## bare W(110) vs. AlN(0001) with every outermost Al atom capped, NH₂:NH₃ = 3:1, initial uptake of tetrakis(dimethylamido)hafnium after the inhibitor aniline (100 Pa; a layer with a one-molecule gap in each cell wherever it stays), precursor at 10 Pa
transition-state theory on optB88-vdW//r²SCAN+rVV10 (no better than guessing on published processes) results
remark: r2SCAN+rVV10 missed its lab check on sticking probabilities; first steps on ideal surfaces, not a film's selectivity; this approach missed its lab check on selectivity; uptake on W(110) may be too high
log10(R_W(110)/R_AlN) for uptake at 150 °C: 7.1
log10(R_W(110)/R_AlN) for uptake at 250 °C: 7.3
log10(R_W(110)/R_AlN) for uptake at 350 °C: 7.4